crystal  system  theory  remark  result
a free-standing (111) film of 5 cation layers cut from monoclinic (P21/c) Hf0.5Zr0.5O2  Hf and Zr in alternate planes, with 3 NH3 taken up on each face per 49 Å² cell  r2SCAN+rVV10  not checked against measurements; sensitive to the arrangement of H  magnitude of the vacuum-level step across the film 0.60 eV; IE shift vs. bare film (from bulk E_v, avg. of both faces) -2.49 eV
free-standing HfO2 slab (parent phase: monoclinic P21/c, orientation: (001), cation layers: 2)  26 Å² surface cell, 2 H2O added to each of the top and bottom faces  HSE06 on r2SCAN+rVV10 geometries  not checked against measurements; sensitive to the arrangement of H  magnitude of the vacuum-level step across the film 0.00 eV; IE shift vs. bare film (from bulk E_v, avg. of both faces) -1.14 eV
free-standing ZrO2 slab (parent phase: monoclinic P21/c, orientation: (010), cation layers: 6)  27 Å² surface cell, 3 H2O added to each of the top and bottom faces  r2SCAN+rVV10  not checked against measurements; some molecules are loosely bound and turn easily; sensitive to the arrangement of H  magnitude of the vacuum-level step across the film 0.02 eV; IE shift vs. bare film (from bulk E_v, avg. of both faces) -2.31 eV
a free-standing (001) film of 6 cation layers cut from brookite (Pbca) TiO2  indexed on a 9.2 × 5.4 × 5.1 Å cell, with 2 NH3 taken up on each face per 50 Å² cell  PBEsol on r2SCAN+rVV10 geometries  not checked against measurements; sensitive to the arrangement of H  magnitude of the vacuum-level step across the film 0.01 eV